- C₂₄H₃₂N₆NiO₁₂ [P1̄, triclinic]: r2SCAN+rVV10 E_hull 148 meV per atom, atomisation energy per atom 4.81 eV per atom, D_calc 1.67 g/cm³
- ordered AuSn₀.₅Ge₀.₅ [R3̄m, rhombohedral]: r²SCAN plasma energy 9.72 eV, root mean square (RMS) electron velocity on the Fermi surface 13.1 ×10⁵ m/s, bulk resistivity × electron mean free path 7.03 ×10⁻¹⁶ Ω m², lowest plasma frequency ωp 9.66 eV, maximum plasma energy ħω_p 9.74 eV, ρ0λ along the best axis 6.89 ×10⁻¹⁶ Ω m²
- Sc₅Sb₄Te [Immm, orthorhombic]: r2SCAN+rVV10 R(450 nm) 42 %, R(550 nm) 43 %, R(633 nm) 41 %, R(650 nm) 40 %
- C9H3FMn2O6 [C2/c]: r2SCAN+rVV10 band gap pressure coefficient -164 meV/GPa, calculated volume deformation potential of the band gap aV 4.63 eV, calculated change in the smallest direct energy gap per unit volumetric strain 4.59 eV, fractional change in magnetic moment per fractional change in volume 0.04, bulk modulus of elasticity 28.3 GPa
- Ba₂Sr₄Sb₃F₂ [I4/mmm, tetragonal]: r2SCAN+rVV10 E_f -2.02 eV per atom
- calcium antimonide (Ca₃Sb₄) [Cmcm, orthorhombic]: r2SCAN+rVV10 average interband contribution to Im(ε) in the 800–2500 nm range 19
- KSbH2Br8 [P-1], 121Sb Mössbauer spectrum: r2SCAN+rVV10 Sb Mössbauer shift δ (w.r.t. InSb) 2.54 mm/s, nuclear quadrupole coupling constant of antimony -0.85 mm/s, Vzz(Sb) 1.95 ×10²¹ V/m², antimony electric field gradient (EFG) asymmetry parameter 0.55
- intermetallic Ba₃Sr₄Au₂ [C2/m, monoclinic]: r²SCAN minimum Sr–Au interatomic distance 3.09 Å, minimum Ba–Au interatomic distance 3.24 Å, minimum Ba–Sr interatomic distance 4.17 Å
- intermetallic TiRhCuGa [F4̄3m, cubic]: r²SCAN absorption cross section per particle volume (C_abs/V) for a small sphere immersed in water, 400 to 700 nm 11 μm²/μm³, absorption cross section per particle volume (C_abs/V) for a small sphere immersed in water, 700 to 1350 nm 3.5 μm²/μm³
- Ba₄CaCu₂Fe₄F₂₈ [C2, monoclinic]: r2SCAN+U E_f -3.02 eV per atom
- strontium lead telluride (SrPb₅Te₆) [C2/m, monoclinic]: r2SCAN+rVV10 minimum Pb–Te interatomic distance 3.23 Å, minimum Sr–Te interatomic distance 3.29 Å
- C₂₆H₂₀CoN₁₀S₂ [C2/m, monoclinic]: r2SCAN+rVV10 minimum C–H interatomic distance 1.08 Å, minimum C–N interatomic distance 1.18 Å, NN C–C separation 1.36 Å, minimum C–S interatomic distance 1.62 Å, minimum Co–N interatomic distance 2.08 Å
- C₁₄H₁₂Cl₂F₃NO₅ [P1, triclinic]: r2SCAN+rVV10 minimum H–N interatomic distance 1.02 Å, minimum C–H interatomic distance 1.08 Å, minimum C–O interatomic distance 1.21 Å, minimum C–F interatomic distance 1.34 Å, NN C–C separation 1.38 Å, minimum C–Cl interatomic distance 1.73 Å
- intermetallic La₂MgPd [P4/mmm, tetragonal]: r²SCAN Vzz(La) 2.66 ×10²¹ V/m², lanthanum electric field gradient (EFG) asymmetry parameter 0.00, La quadrupolar coupling constant CQ (absolute value) 13.3 MHz, highest zero-field quadrupole resonance frequency of the La nuclei 2.84 MHz, Vzz(Mg) 0.39 ×10²¹ V/m², magnesium electric field gradient (EFG) asymmetry parameter 0.00
- half-Heusler ErPtBi: r²SCAN volume 24.5 Å³/atom
- chromium nickel antimonide (Cr₃NiSb₄) [P3̄m1, trigonal]: r²SCAN average interband contribution to Im(ε) in the 800–2500 nm range 30
- Ba₃ZnB₅O₁₀(PO₄) [Pmn2₁, orthorhombic]: r²SCAN Vzz(Zn) 4.61 ×10²¹ V/m², zinc electric field gradient (EFG) asymmetry parameter 0.43, Zn quadrupolar coupling constant CQ (absolute value) 13.6 MHz, highest zero-field quadrupole resonance frequency of the Zn nuclei 3.95 MHz, Vzz(P) 0.66 ×10²¹ V/m², phosphorus electric field gradient (EFG) asymmetry parameter 0.84
- intermetallic CaAu₂Zn₂ [P4/nmm, tetragonal]: r²SCAN volume 20.0 Å³/atom
- Ca3Th2ZrN6 [C2/m]: r2SCAN shifted to the HSE06 gap long-wavelength limit of the optical refractive index n∞ 2.61, optical permittivity ε_opt 6.79, real part of the complex refractive index at 589 nm 3.02, zero-frequency electronic birefringence Δn(0) 0.193, refractive-index anisotropy at 589 nm 0.493, energy at which direct absorption first reaches 1 per micrometre 2.12 eV
- barium calcium arsenide (BaCaAs) [I4/mmm, tetragonal]: r2SCAN+rVV10 second-order elastic constant C11 68.1 GPa, second-order elastic constant C12 20.5 GPa, second-order elastic constant C13 13.2 GPa, second-order elastic constant C33 85.3 GPa, second-order elastic constant C44 17.4 GPa, second-order elastic constant C66 39.3 GPa
- potassium lithium bismuth chloride (KLi₂BiCl₆) [R3̄, rhombohedral]: r2SCAN+rVV10 E_hull 33 meV per atom, atomisation energy per atom 3.26 eV per atom, D_calc 2.84 g/cm³, formation energy with SOC -1.753 eV per atom
- TiW [P4/nmm]: r²SCAN average Bader volume per Ti atom 12.4 Å3, average Bader volume per W atom 20.5 Å3
- hafnium niobium germanide (HfNbGe) [I4/mmm, tetragonal]: r²SCAN NN Nb–Nb separation 2.72 Å, minimum Hf–Ge interatomic distance 2.76 Å
- zirconium manganese phosphide (ZrMnP) [Pnma, orthorhombic]: r²SCAN zirconium 4d density of states at the Fermi energy per eV per zirconium atom 0.31, manganese 3d density of states at the Fermi energy per eV per manganese atom 0.38, phosphorus 3p density of states at the Fermi energy per eV per phosphorus atom 0.045